Simulation summary

When the (001) facet of FeYO3 orthoferrite (10.3 Å film) is calculated with DFT-HSE06 (remark: doubtful: the run may have ended in a false, metastable or unconverged electronic or spin state), the computed band gap is 1.81 eV. In the lab, FeYO3 (Pnma) shows a band gap of 2.6 eV (n-type electrode).